First-principles data

the gas-phase protolysis Ru(EtCp)2 + HI → Ru(EtCp)I + EtCpH, EtCpH: 1-ethylcyclopentadiene by r2SCAN-D4//ωB97X-D3(BJ) (remark: the same calculation in ωB97M-V missed its lab check on activation energies; the saddle lies below the separated products) -> activation enthalpy ΔH‡ at 298 K for the singlet pathway from isolated reactants 85.5 kJ/mol
gas-phase reaction P(NHMe)3 → PH(NHMe)2 + HN=CH2 by CCSD(T)//PBE0-D3(BJ) (remark: not checked against measurements) -> single-step enthalpy barrier at 298 K 273.9 kJ/mol
gas-phase reaction Ti(N(CH3)2)4 → Ti(CH3NCH2)(N(CH3)2)2 + HN(CH3)2 by rev-vdW-DF2//PBE0-D3(BJ) (remark: the same calculation in ωB97M-V missed its lab check on main-group barriers; the saddle lies below the separated products) -> single-step activation enthalpy at 298 K 131.1 kJ/mol
protolysis reaction TiCl4(g) + HN(CH3)2(g) → Ti(N(CH3)2)Cl3(g) + HCl(g) by PW6B95-D3(BJ)//ωB97X-D3(BJ) (remark: the same calculation in ωB97M-V missed its lab check on activation energies) -> activation enthalpy ΔH‡ at 298 K for the singlet pathway from isolated reactants 48.1 kJ/mol
gas-phase reaction BMe3 + H2S → BMe2(SH) + CH4 by PBE0-D3(BJ) (remark: not checked against measurements; the barrier from the reactants' complex may be much higher) -> ΔH‡ (298 K), one step, relative to separated reactants 70.2 kJ/mol, activation entropy at 298 K and 1 bar for a single step, relative to separated reactants -168 J/(mol K)
gas-phase reaction Al(CH3CH(CH2)CH3)2Cp → AlH(CH3CH(CH2)CH3)Cp + CH3C(CH2)CH3 by RPBE//PBE0-D3(BJ) (remark: the same calculation in ωB97M-V missed its lab check on main-group barriers) -> single-step activation enthalpy at 298 K 114.9 kJ/mol
gas-phase reaction SiCl3OCH(CH2N(CH3)2)(CH3) → CH3CHCHN(CH3)CH3 + SiCl3OH by r2SCAN-D4//PBE0-D3(BJ) (remark: the same calculation in ωB97M-V missed its lab check on main-group barriers) -> single-step activation enthalpy at 298 K 209.4 kJ/mol
gas-phase reaction AlH(CH3)Cl → AlCl + CH4 by CCSD(T)//PBE0-D3(BJ) (remark: the same calculation in ωB97M-V missed its lab check on main-group barriers) -> single-step activation enthalpy at 298 K 331.6 kJ/mol
the gas-phase reaction Mg(OtBu)2 + NH3 → Mg(NH2)(OtBu) + tBuOH by CCSD(T)//PBE0-D3(BJ) (remark: not checked against measurements; the saddle lies below the separated products; the reactants first form a complex; the barrier from the reactants' complex may be much higher) -> ΔH‡ (298 K), one step, relative to separated reactants -35.1 kJ/mol
gas-phase reaction Si3H8 + NH3 → SiH(SiH3)2(NH2) + H2 by r2SCAN-D4//PBE0-D3(BJ) (remark: not checked against measurements; the barrier from the reactants' complex may be much higher) -> ΔH‡ (298 K), one step, relative to separated reactants 139.5 kJ/mol
the gas-phase reaction Al(N(CH3)2)2(dmap) → AlH(N(CH3)2)(dmap) + CH3NCH2, dmap: 1-dimethylamino-2-propoxide by r2SCAN-D4//PBE0-D3(BJ) (remark: the same calculation in ωB97M-V missed its lab check on main-group barriers) -> single-step activation enthalpy at 298 K 197.6 kJ/mol
gas-phase reaction Zr(NMe2)3(OtBu) → Zr(NMe2)3(OH) + Me2C=CH2 by CCSD(T)//PBE0-D3(BJ) (remark: not checked against measurements) -> single-step enthalpy barrier at 298 K 264.9 kJ/mol
gas-phase reaction InCl2(NHEt) → InCl2(NH2) + C2H4 by CCSD(T)//ωB97M-V (remark: not checked against measurements) -> single-step enthalpy barrier at 298 K 268.3 kJ/mol
gas-phase reaction BEt3 + H2O → BEt2(OH) + C2H6 by CCSD(T)//PBE0-D3(BJ) (remark: not checked against measurements; the barrier from the reactants' complex may be much higher) -> ΔH‡ (298 K), one step, relative to separated reactants 88.5 kJ/mol
the gas-phase reaction GeCl3(OMe) → GeHCl3 + HCHO by PBE0-D3(BJ) (remark: not checked against measurements) -> single-step enthalpy barrier at 298 K 282.5 kJ/mol, single-step entropy of the transition state relative to the reactants at 298 K and 1 bar -11 J/(mol K)
gas-phase oxidative addition WCp2 + H2O → WHCp2(OH) by PBE0-D3(BJ)//ωB97X-D3(BJ) (remark: the same calculation in ωB97M-V missed its lab check on activation energies; strong spin-orbit coupling is left out) -> activation enthalpy ΔH‡ at 298 K for the singlet pathway from isolated reactants 19.8 kJ/mol